Formula	Symmetry	Theory	Result
La3Si2	Immm, No. 71	r²SCAN	magnetization 0.082 T; spin polarization at the Fermi level 35 %
TiCr2K2Te6	C2/m, No. 12	r2SCAN+rVV10	magnetization 0.21 T; spin polarization at the Fermi level 92 %
Y2CoRuSi2	P-4m2	r²SCAN	magnetization 0.010 T; spin polarization at the Fermi level 1 %
MoUCa2O6	R3, No. 146	r2SCAN+U	magnetization 0.34 T
FeGdPoO6	P-31c, No. 163	r2SCAN+U	magnetization 1.16 T
C36H42Cr	C2, No. 5	r2SCAN+rVV10	magnetization 0.035 T
Rh4Ni5Co	C2/m, No. 12	r²SCAN	magnetization 0.95 T; spin polarization at the Fermi level -54 %
RhSr3LiO6	R-3c, No. 167	r²SCAN	magnetization 0.16 T; spin polarization at the Fermi level -100 %
CrSrNaF6	P21/c, No. 14	r2SCAN+U	magnetization 0.28 T
VRa2F6	P21/c, No. 14	r2SCAN+U	magnetization 0.21 T
MnVAs	Amm2, No. 38	r²SCAN	magnetization 0.061 T; spin polarization at the Fermi level 9 %
CoFeNbTi	F-43m, No. 216	r²SCAN	magnetization 0.40 T; spin polarization at the Fermi level 61 %
NiRh4Pt4	I4/mmm	r²SCAN	magnetization 0.46 T; spin polarization at the Fermi level 3 %
Zn2GdCeAs2O2	P4mm, No. 99	r²SCAN	magnetization 0.48 T
SnMn15O24	R-3, No. 148	r2SCAN+U	magnetization 1.64 T; spin polarization at the Fermi level 100 %
Cs3O4	Fdd2, No. 43	r2SCAN+rVV10	magnetization 0.071 T
double perovskite IrMgGd2O6	-	r²SCAN	magnetization 1.29 T
Pd3Pt	I4/mmm	r²SCAN	magnetization 0.35 T; spin polarization at the Fermi level -56 %
LaNi2Pt	R-3m	r²SCAN	magnetization 0.075 T; spin polarization at the Fermi level -44 %
Ru2OF5	P3121, No. 152	r²SCAN	magnetization 0.040 T
MnCu2O4	Fddd, No. 70	r2SCAN+U	magnetization 0.74 T; spin polarization at the Fermi level 100 %
BaCuPu2N4	Cmcm	r²SCAN	magnetization 0.67 T; spin polarization at the Fermi level 100 %
TiNi9In2	P4/mmm	r²SCAN	magnetization 0.13 T; spin polarization at the Fermi level -78 %
TcAg3Cl8	C222, No. 21	r2SCAN+rVV10	magnetization 0.10 T; spin polarization at the Fermi level 70 %